First-principles data

HfCl4 adsorbed on a full inhibitor layer of aniline (bound by aniline → aniline*; 3.3 per nm²), less one molecule per cell, on amorphous HfO$_2$ bearing 6.7 fluorine atoms per square nanometer (1.19 nm² cell, gas at 10 Pa) was studied in transition-state theory on HSE06-D3(BJ)//r2SCAN+rVV10 (remark: not checked against measurements; it binds more strongly between the inhibitors; one patch of a glass that a learned potential made; the slab has a lower form; with estimated vibrations), where its log10 of the equilibrium fractional coverage by the intact molecule, ignoring reactions (250 °C) equals 0.0.

Within transition-state theory on r2SCAN+rVV10, the reaction [C6H5N]H* + Mo(NMe2)4 → [C6H5N]Mo(NMe2)3* + HNMe2 (Mo(NMe2)4 = tetrakis(dimethylamido)molybdenum) at a full inhibitor layer of aniline (bound by aniline → C6H6N* + ½ H2; 2.7 per nm²) on bare tungsten(110) (1.48 nm² cell, gas at 10 Pa) (remark: not checked against measurements; with estimated vibrations) is found to have a log10 of the net rate per site in s⁻¹, ignoring competing reactions (150 °C) of -12.2, a log10 of the net rate per site in s⁻¹, ignoring competing reactions (250 °C) of -11.1 and a log10 of the net rate per site in s⁻¹, ignoring competing reactions (350 °C) of -10.3.

The reaction O-H* + Ru(PhEt)(Et-chd) → O-Ru(Et-chd)(PhEt·H)* (Ru(PhEt)(Et-chd) = (1-ethyl-1,4-cyclohexadiene)(ethylbenzene)ruthenium) on alpha-cristobalite SiO$_2$(101) with 4.9 surface hydroxyls per nm² present as single silanols (1.63 nm² cell, gas at 10 Pa) was studied in transition-state theory on HSE06-D3(BJ)//r2SCAN+rVV10 (remark: r2SCAN+rVV10 missed its lab check on sticking probabilities; a lower path may exist; the product can fall back, so it assumes a further step that takes 1 s; with estimated vibrations), where its log10 of the net rate per site in s⁻¹, ignoring competing reactions (150 °C) equals -14.9, its log10 of the net rate per site in s⁻¹, ignoring competing reactions (250 °C) equals -14.9, its log10 of the net rate per site in s⁻¹, ignoring competing reactions (350 °C) equals -15.0 and its log10 of the net rate per site in s⁻¹, ignoring competing reactions (450 °C) equals -15.1.

MoO2Cl2 adsorbed on a full inhibitor layer of iodoethane (bound by EtI → C2H5* + I*; 1.7 per nm²) on pristine (100) surface of TiN (1.78 nm² cell, gas at 10 Pa) was studied in transition-state theory on r2SCAN+rVV10 (remark: not checked against measurements; with estimated vibrations), where its log10 of the equilibrium fractional coverage by the intact molecule, ignoring reactions (400 °C) equals 0.0.

Within r2SCAN+rVV10, the reaction C6H9* + H2 → BuCCH + H* at a full inhibitor layer of 1-hexyne (bound by BuCCH → C6H9* + ½ H2; 6.3 per nm²) on bare ruthenium(0001) (1.57 nm² cell) (remark: this method missed its lab check on layers' densities and losses; a higher saddle may lie on the way; a lower path may exist) is found to have an activation barrier (from the adsorbed state) of 1.27 eV and a transition-state energy (relative to the separated reactants) of 1.24 eV.

Within transition-state theory on optB88-vdW//r2SCAN+rVV10, the reaction C3H7O* → C3H6O + H* at a full inhibitor layer of isopropanol (bound by iPrOH → C3H7O* + ½ H2; 3.4 per nm²) on bare copper(111) (1.48 nm² cell) (remark: r2SCAN+rVV10 missed its lab check on layers' densities and losses) is found to have a log10 of the net rate per site in s⁻¹, ignoring competing reactions (150 °C) of 1.7, a log10 of the net rate per site in s⁻¹, ignoring competing reactions (250 °C) of 4.0, a log10 of the net rate per site in s⁻¹, ignoring competing reactions (350 °C) of 5.6 and a log10 of the net rate per site in s⁻¹, ignoring competing reactions (450 °C) of 6.8.